DFT results

the surface reaction cyclo[C(O)CHCHCHCHCH](ads) → cyclo[CCHCHCHCHCH](ads) + O(ads) on Rh(100) was studied in rev-vdW-DF2, where its O-C bond length in the transition state (breaking bond) equals 2.17 Å, its modulus of the imaginary harmonic frequency of the transition structure on a rigid slab equals 240 cm-1, its net adsorbate charge at the transition state from Bader analysis equals -0.79 e and its zero-point energy correction to the forward activation energy equals -0.07 eV. HCOOH* dissociation to CHOH* + O* on C₂H₅/Ru(0001) with 4.9 C₂H₅ species/nm² (1.02 nm² cell) was studied in rev-vdW-DF2 (remark: the layer has a lower arrangement that the search missed; the barrier may be too high, as the path starts above the reactants' lowest state; the search may have missed a lower arrangement of the layer), where its O-C bond length in the transition state (breaking bond) equals 1.87 Å, its modulus of the imaginary harmonic frequency of the transition structure on a rigid slab equals 249 cm-1, its net adsorbate charge at the transition state from Bader analysis equals -0.75 e and its zero-point energy correction to the forward activation energy equals 0.00 eV.